| formula | system | functional | remark | result |
|---|---|---|---|---|
| Mn substituting for Al at the Σ3 (111)[1-10] symmetric tilt grain boundary in CsCl-type RuAl | one solute atom per 0.62 nm² | DFT-PBEsol | not checked against measurements; the fracture surfaces are metastable | free-surface minus interface segregation energy per solute atom (Rice-Wang, negative = embrittling), with the most stable site on either fracture surface 0.15 eV |
| Ir(111)/Si-terminated 3C-SiC(111) coincidence interface containing Zn | one solute atom per 0.77 nm², with SiC strained 1.9% and 1.9% to fit a 4:3 surface-cell match at 30° rotation | DFT-r2SCAN | this method missed its lab check; an idealized interface, with no sites tried inside the SiC; the conductor would break within itself first | Rice-Wang change in work of separation per solute atom, solute on the Ir fracture surface (negative if embrittling) -0.10 eV; ΔW_sep (solute on the Ir fracture surface) -0.02 J m-2 |